DFT results

Formula & Case & Theory & Remark & Result \\
\hline
SiO2/Si(001) interface & O atom (bonded to 1 Si at 1.59 Å and 1 Sb at 1.92 Å with an angle of 170°; bonded to the added Sb; 3.8 Å into the amorphous SiO2 from the interface) at a Si dangling bond (backed by three O) with Sb in place of the Si (charge 0; 3.0 Å into the amorphous SiO2 from the interface) in a stack & HSE06 ΔSCF & atoms' shifts narrowly missed their lab check; one small model of the interface & O 1s core-level shift relative to the same atom in the defect-free structure -0.93 eV \\
pristine (-111) facet of m-HfO2 & Si atom (bonded to 3 H and Si, and to O of the surface) of intact adsorbed Si2H6, coverage 0.76 per nm² & r2SCAN ΔSCF on r2SCAN+rVV10 geometries & not checked against measurements; at best metastable, as a reacted form is lower & Si 2p3/2 XPS chemical shift referenced to the Si atom bonded to Si and 3 H in the free Si2H6 molecule -0.77 eV; Si 2p3/2 BE shift due to initial-state effects (ref. Si bound to 3 H and Si in Si2H6 vapour) 0.82 eV; core-hole screening contribution to the Si 2p3/2 binding energy shift with respect to Si bound to 3 H and another Si in gaseous Si2H6 -1.59 eV \\